Calculated properties

## Bi₂Cu₂Al₂S₃Cl₈ in P6₃/m, no. 176
r2SCAN+rVV10 results
E_hull: 8 meV atom⁻¹
atomization energy per atom: 3.58 eV atom⁻¹
ρ: 3.86 g/cc
ΔHf (incl. SOC): -1.167 eV atom⁻¹

## Bi₂MgNiO₆ in P2₁/c, no. 14
r2SCAN+U results
magnetic moment: 0.00 μ_B/atom

## Y₂MnPt₃Si₄ in P4̄m2, no. 115
r²SCAN results
3p orbital population per Si atom (occupied states): 3.0
centre of gravity of the occupied Si 3p states with respect to the Fermi energy: -4.08 eV

## Ac2ONBr in I-4m2
r2SCAN+rVV10 results
density-of-states mass of conduction electrons: 0.61 m0
NC (300 K): 1.2e+19 cm⁻³
CB1–CB2 separation: 1.35 eV
effective hole mass: 1.5 m0
mh* (DOS): 3.4 m0
effective valence band density of states (300 K): 1.6e+20 cm⁻³

## MnPdPt₂ in P4/mmm, no. 123
r²SCAN results
bulk modulus: 201 GPa

## ZnBr₂·2H₂O in Immm, no. 71
r2SCAN+rVV10 results
slope of Eg versus pressure: 27.6 meV/GPa
computed ∂Eg/∂(ln V): -0.53 eV
computed slope of the minimum direct gap vs. ln(V/V0): -0.53 eV
B: 19.0 GPa

## La2Mg5Zn12 in R-3m
r²SCAN results
DOS at EF: 0.29 per eV per atom

## C10H8AgClN2 in C2/c
r2SCAN+rVV10 shifted to the HSE06 gap results
refractive index along the b axis at 589 nm: 1.73
index of refraction at 589 nm for light polarized 5° from the c-axis: 1.98
589 nm index of refraction with vibration direction approximately normal to (100): 2.22

## Ba₅Al₅Pb in P6̄m2, no. 187
r²SCAN results
Im ε_inter at ħω = 3 eV: 15
Im ε_inter at ħω = 5 eV: 4.0

## Ca₂PtO₄ in Pbam, no. 55
r²SCAN results
slope of Eg versus pressure: 5.2 meV/GPa
computed ∂Eg/∂(ln V): -0.68 eV
computed slope of the minimum direct gap vs. ln(V/V0): -1.20 eV
B: 131 GPa

## La₂HfIr₄Si₃ in P4̄m2, no. 115
r²SCAN results
DOS at EF: 0.38 per eV per atom

## C₈H₉BrOS in P1̄, no. 2
r2SCAN+rVV10 results
conduction-band effective mass at 7° to the b direction: 0.71 m0
me* at 13° from the ab-plane normal: 2.8 m0
electron mass in a direction 12° away from the perpendicular to the b–c plane: 4.6 m0

## C₂H₄N₄O₂S₂ in P2₁/c, no. 14
r2SCAN+rVV10 shifted to the HSE06 gap results
refractive index along the b axis at 589 nm: 1.80
refractive index at 589 nm for light polarized at 26° to a: 1.82
index of refraction at 589 nm for light polarized 13° from the c-axis: 1.92

## ScHf₂ in C2/c, no. 15
r²SCAN results
computed band gap including spin-orbit coupling: 0.00 eV

## Sr2CrNpO6 in I4/m
r2SCAN+U results
density-of-states mass of conduction electrons: 13 m0
NC (300 K): 1.2e+21 cm⁻³
spacing of the two lowest conduction bands in the spin channel of the CBM: 0.01 eV
effective hole mass: 24 m0
mh* (DOS): 13 m0
effective valence band density of states (300 K): 1.2e+21 cm⁻³

## Nb₃O₈ in Pmma, no. 51
r²SCAN results
shortest Nb–O bond length: 1.89 Å

## K₃WN₃ in Cmcm, no. 63
r²SCAN results
mean Bader atomic volume of potassium: 21.1 Å³
mean Bader atomic volume of tungsten: 13.1 Å³
mean Bader atomic volume of nitrogen: 20.8 Å³

## Fr₃PdH₅ in P4/mbm, no. 127
r²SCAN results
atomic volume: 24.7 Å^3/atom

## K₂PbBi₂O₆ in C2/m, no. 12
r²SCAN results
computed VBM–CBM gap: 1.88 eV

## Li₃Sr₂C₆O₆N₆F in P6₃/m, no. 176
r²SCAN results
hole effective mass mh* in the (001) plane: 7.3 m0
hole effective mass along c: 2.5 m0

## CaLa2Rh9 in R-3m
r²SCAN results
ε′(633 nm): -8.5
imaginary part of the dielectric function at 633 nm: 28

## Cm4NiRh3 in Pmm2
r²SCAN results
shortest Ni–Rh bond length: 2.62 Å
dNN(Rh–Rh): 2.84 Å
minimum Cm–Rh interatomic distance: 2.87 Å

## MgHf in Pmmn, no. 59
r²SCAN results
Fermi-level DOS projected onto Hf 5d orbitals (per eV per Hf atom): 0.77

## Ba₃Ti₄O₉ in C2, no. 5
r2SCAN+U results
atomic volume: 13.5 Å^3/atom